Simulation summary

- ordered Al0.125In0.125Ga0.75N (P1): SCAN (remark: doubtful: it includes the strain energy of another functional's geometry) formation energy referenced to the Cm phases of InGa3N4 and AlGa3N4 1.710 meV atom⁻¹